Formula, Symmetry, System, Method, Remark, Result
CdHRb2Sb(010) surface, P2_1/m, 9.4 Å film, vdW-DF2, -, EA 2.36 eV
Mg2Te3Zn(010) surface, Cc, 13.4 Å film, HSEsol, -, IP 6.23 eV
Br5Cs2Rh, P4/mmm, -, PET-OMat-S (machine-learned potential), -, cell volume per atom 40.0 Å³ per atom
CuPt2Ti(100) surface, I4/mmm, 3.9 Å film, LDA, -, electronic density of states near the Fermi level (within about 0.2 eV) 0.944 states/eV per atom
Hf3Ti5Si8, Pm, -, r²SCAN, -, electronic density of states near the Fermi level (within about 0.4 eV) 0.339 states/eV per atom
MgOSc3, Pm-3m, "Mg_Sc^{0} center, 40-atom cell, from the pure elements", LDA, doubtful: it includes the strain energy of another functional's geometry, formation enthalpy 1.22 eV
HfN4Ti4Zr3, Pm, -, OFR2, -, electronic density of states near the Fermi level (within about 0.4 eV) 0.512 states/eV per atom
calcite (calcium carbonate), -, "S_O center, 1 in 24", HSE06, -, lattice parameter along the a axis 5.049 Å; c-axis lattice parameter 17.43 Å; mean nearest-neighbor distance dNN of the dopant site 1.718 Å; relative change in mean atomic volume 3.368 %